Computed values

Calculations on ScHf5N6 in #12 with r²SCAN yield a heat of formation of -2.00 eV/atom.
Calculations on CaNi4B in #191 with GGA-PBEsol yield a bulk modulus K of 154 GPa.
With r2SCANh, we obtain for In26CN27 in #216 a density ρ of 6.92 g cm⁻³ and a formation energy with respect to competing phases of 107 meV atom⁻¹.
Calculations on HfCoP in Pnma with r²SCAN yield a density ρ of 11.10 g cm⁻³, a formation energy with respect to competing phases of -91 meV atom⁻¹, a cohesive energy (E_coh) of 5.92 eV/atom and an electronic DOS g(E_F) of 0.10 per eV per atom.
With DFT-LDA, we obtain for zinc-blende aluminum arsenide a shear modulus of 41 GPa and a modulus of elasticity of 105 GPa. In the lab, AlAs (F-43m) shows a shear modulus of 44 GPa and a Young's modulus of 116 GPa.
Calculations on Hf4Zr6Ga3Sb3 in #189 with GGA-PBEsol yield a density ρ of 9.31 g cm⁻³, a formation energy with respect to competing phases of 38 meV atom⁻¹ and an electronic DOS g(E_F) of 0.49 per eV per atom.
Calculations on Li12AuPa3Se16 in #5 with r²SCAN yield a calculated band gap of 0.66 eV.
With r²SCAN, we obtain for CuGa3As2Te2 in #115 a density ρ of 5.64 g cm⁻³, a formation energy with respect to competing phases of 16 meV atom⁻¹ and a cohesive energy (E_coh) of 3.22 eV/atom.